Task: estimate the r2SCAN meta-GGA result for K2PdBr3Cl (space group Amm2) (remark: doubtful: it includes the strain energy of another functional's geometry).
Answer: energy of mixing from K2PdCl4 and K2PdBr4 in the P4/mmm structure 0.831 meV/atom